Computed values

1. Sr2HfO4 (space group Pbam), +3% biaxial strain in the (001) plane: HSE06 computed E_gap 4.99 eV
2. Hg4MgSe3Te2 (space group R3m, no. 160): HSE06 computed E_gap 0.00 eV